H2 adsorbed on AlN(0001), with NH2 on three in four of the top Al atoms and NH3 on the rest, carrying the product of N-H* + Ru(EtCp)(NC4H4) → N-Ru(EtCp)* + pyrrole (1.00 nm² cell) was studied in r²SCAN+rVV10 (remark: the polar slab has an unscreened field; the precursor's own reaction is doubtful), where its shortest hydrogen–nitrogen distance, from the molecule to the surface equals 2.81 Å and its q_Bader of the adsorbed molecule equals 0.00 e.

H2 adsorbed on amorphous Si3N4 with 4.3 NH2 and 4.3 NH per nm², carrying the product of Ru(PhEt)(Et-chd) → Ru(PhEt)* + Et-chd (1.16 nm² cell) was studied in r²SCAN+rVV10 (remark: includes a rearrangement of the surface; one patch of a glass that a learned potential made; the precursor's own reaction is doubtful; the reference surface relaxed to a lower form; the slab has a lower form), where its shortest hydrogen–nitrogen distance, from the molecule to the surface equals 2.90 Å and its q_Bader of the adsorbed molecule equals -0.01 e.